Computed values

TiRh₃ (#221) by DFT (r2SCAN) (remark: not checked against measurements) -> open-sheet share of the Fermi surface area 36 %, Sh,closed/SFS (area ratio, closed hole pockets to total Fermi surface) 45 %, closed electron pocket share of the Fermi surface area 19 %
LiRhAl₂ (#225) by DFT (r2SCAN) (remark: not checked against measurements) -> open-sheet share of the Fermi surface area 86 %, Sh,closed/SFS (area ratio, closed hole pockets to total Fermi surface) 14 %
Zr₂Ni₂Sn (#127) by DFT (r2SCAN) (remark: not checked against measurements; the lattice has imaginary phonons at 295 K in one or more functionals) -> open-sheet share of the Fermi surface area 90 %, closed electron pocket share of the Fermi surface area 5 %, Sh,closed/SFS (area ratio, closed hole pockets to total Fermi surface) 5 %
NbIr (#51) by DFT (r2SCAN) (remark: not checked against measurements; the lattice has imaginary phonons at 295 K in one or more functionals) -> open-sheet share of the Fermi surface area 82 %, closed electron pocket share of the Fermi surface area 6 %, Sh,closed/SFS (area ratio, closed hole pockets to total Fermi surface) 10 %
L11 PtCu by DFT (r2SCAN) (remark: not checked against measurements) -> open-sheet share of the Fermi surface area 79 %, Sh,closed/SFS (area ratio, closed hole pockets to total Fermi surface) 22 %
Cu3Au-type Mg₃In by DFT (r2SCAN) (remark: not checked against measurements) -> closed electron pocket share of the Fermi surface area 76 %, open-sheet share of the Fermi surface area 20 %, Sh,closed/SFS (area ratio, closed hole pockets to total Fermi surface) 3 %
alpha-MoSi2 (I4/mmm) by DFT (r2SCAN) (remark: not checked against measurements) -> closed electron pocket share of the Fermi surface area 50 %, Sh,closed/SFS (area ratio, closed hole pockets to total Fermi surface) 50 %
Ta₃Be₂ (#127) by DFT (r2SCAN) (remark: not checked against measurements) -> open-sheet share of the Fermi surface area 82 %, Sh,closed/SFS (area ratio, closed hole pockets to total Fermi surface) 18 %
Ni2TaAl (Fm-3m) by DFT (r2SCAN) (remark: not checked against measurements; the lattice has imaginary phonons at 295 K in one or more functionals) -> closed electron pocket share of the Fermi surface area 41 %, Sh,closed/SFS (area ratio, closed hole pockets to total Fermi surface) 59 %
SrCu₂Ga (#166) by DFT (r2SCAN) (remark: not checked against measurements) -> open-sheet share of the Fermi surface area 96 %, closed electron pocket share of the Fermi surface area 3 %
TiCr₂ (#227) by DFT (r2SCAN) (remark: not checked against measurements) -> open-sheet share of the Fermi surface area 64 %, Sh,closed/SFS (area ratio, closed hole pockets to total Fermi surface) 35 %
CsCl-type MgRh (#221) by DFT (r2SCAN) (remark: not checked against measurements) -> open-sheet share of the Fermi surface area 93 %, Sh,closed/SFS (area ratio, closed hole pockets to total Fermi surface) 7 %